Computed values

* La3In2 (space group Immm), -3.6% (010) biaxial strain: DFT (r2SCAN) longest In bond length in the first coordination shell 3.468 Å, out-of-plane strain ε_⊥ for the (010) orientation 2.747 %
* CdInGaSe2Te2 (space group C2), +2.4% [001] uniaxial strain: DFT (r2SCAN) longest In bond length in the first coordination shell 2.805 Å, average lateral strain -0.784 %
* ordered YSc0.5In0.5N2 (space group Pmmm), at a pressure of 5 GPa: DFT (r2SCAN) longest In bond length in the first coordination shell 2.426 Å, volume change -2.621 %
* IrIn2 (space group C2/m), +4.5% (001) biaxial strain: DFT (r2SCAN) longest In bond length in the first coordination shell 3.362 Å, out-of-plane strain ε_⊥ for the (001) orientation -5.167 %
* InGaAl4P2As4 (space group Cm), +2% biaxial strain in the (100) plane: DFT (r2SCAN) longest In bond length in the first coordination shell 2.642 Å, out-of-plane strain ε_⊥ for the (100) orientation -0.962 %
* YScIn2N4 (space group C2/m), -1.2% (001) biaxial strain: DFT (r2SCAN) longest In bond length in the first coordination shell 2.472 Å, out-of-plane strain ε_⊥ for the (001) orientation 0.996 %
* ordered In0.25Ga0.75N (space group Amm2), +2% (001) biaxial strain: DFT (r2SCAN) longest In bond length in the first coordination shell 2.131 Å, out-of-plane strain ε_⊥ for the (001) orientation -2.340 %
* ordered In0.5Al0.25Ga0.25As0.5Sb0.5 (space group Pm), -3% (001) biaxial strain: DFT (r2SCAN) longest In bond length in the first coordination shell 2.771 Å, out-of-plane strain ε_⊥ for the (001) orientation 2.211 %
* BiInO3 (space group Pna2_1), -1.2% (001) biaxial strain: DFT (r2SCAN) longest In bond length in the first coordination shell 2.348 Å, out-of-plane strain ε_⊥ for the (001) orientation 1.875 %
* Ba2In2O5 (space group Ima2): DFT (r2SCAN) longest In bond length in the first coordination shell 2.318 Å
* brownmillerite Sr2In2O5, -2.4% (100) biaxial strain: DFT (r2SCAN) longest In bond length in the first coordination shell 2.293 Å, out-of-plane strain ε_⊥ for the (100) orientation 2.598 %
* Ru4Al3In9 (space group P1): DFT (r2SCAN) longest In bond length in the first coordination shell 3.306 Å
* ordered In0.25Al0.75P0.75As0.25 (space group Pmm2): DFT (r2SCAN) longest In bond length in the first coordination shell 2.533 Å
* Hf3TiIn (space group Imm2): DFT (r2SCAN) longest In bond length in the first coordination shell 3.292 Å
* Ag2In (space group Cmcm), -0.75% biaxial strain in the (001) plane: DFT (r2SCAN) longest In bond length in the first coordination shell 3.109 Å
* WInO4 (space group Cmmm), +1% (001) biaxial strain: DFT (r2SCAN) longest In bond length in the first coordination shell 2.176 Å, out-of-plane strain ε_⊥ for the (001) orientation -0.966 %